A neutral Sc-on-Mg antisite in Mg2ScZn9 (C2/m) (36-atom cell) was studied in LDA, where its density of states within about 0.4 eV of the Fermi level equals 0.358 states/eV per atom. The (10-10) surface plane of Ir7Rh2 (P-31m, No. 162) (thickness t = 8.1 Å) was studied in r²SCAN (remark: doubtful), where its density of states within about 0.2 eV of the Fermi level equals 1.197 states/eV per atom.